r²SCAN+rVV10+SOC run on Cs3Rb2I5 (space group C2/m), (100) surface, 22.9 Å film (remark: doubtful: it includes the strain energy of another functional's geometry) finished: surface energy = 0.28 J/m2
HSE03 run on (110)-oriented ZnPt4Fe surface (space group No. 123), film thickness 3.9 Å (remark: doubtful: it includes the strain energy of another functional's geometry) finished: surface energy = 1.93 J/m2
PET-MAD-S 1.6 (machine-learned potential) run on (110)-oriented Mo4Nb5 surface (space group No. 139), film thickness 13.6 Å finished: surface energy = 2.44 J/m2
DFT (LDA) run on CuSn2 (space group Fm-3m), (311) surface, 9.6 Å film (remark: doubtful: it includes the strain energy of another functional's geometry) finished: surface energy = 0.74 J/m2
HSEsol run on EuRh2Ge2 (space group I4/mmm), (100) surface, 4.1 Å film (remark: doubtful: it includes the strain energy of another functional's geometry) finished: surface energy = 1.61 J/m2
BEEF-vdW run on (100)-oriented CoHfSi surface (space group No. 129), film thickness 7.4 Å (remark: doubtful: it includes the strain energy of another functional's geometry) finished: surface energy = 2.58 J/m2
AM05 run on (100)-oriented PdRhLaSi2 surface (space group No. 119), film thickness 4.1 Å (remark: doubtful: it includes the strain energy of another functional's geometry) finished: surface energy = 1.61 J/m2
r²SCAN+SOC run on (100)-oriented rubidium copper trichloride surface (space group No. 139), film thickness 10.2 Å (remark: doubtful: it includes the strain energy of another functional's geometry) finished: surface energy = 0.21 J/m2
DFT-HSE06 run on (100)-oriented Zn2Ag2La surface (space group No. 139), film thickness 6.4 Å (remark: doubtful: it includes the strain energy of another functional's geometry) finished: surface energy = 0.90 J/m2
HISS run on (11-20)-oriented In3Te2 surface (space group No. 166), film thickness 8.6 Å (remark: doubtful: it includes the strain energy of another functional's geometry) finished: surface energy = 0.27 J/m2
HSE12 run on Y5ScAl4 (space group P4/mmm), (110) surface, 5.0 Å film (remark: doubtful: it includes the strain energy of another functional's geometry) finished: surface energy = 1.13 J/m2
DFT (LDA) run on (100)-oriented AlAg2BO4 surface (space group No. 82), film thickness 7.2 Å (remark: doubtful: it includes the strain energy of another functional's geometry) finished: surface energy = 1.66 J/m2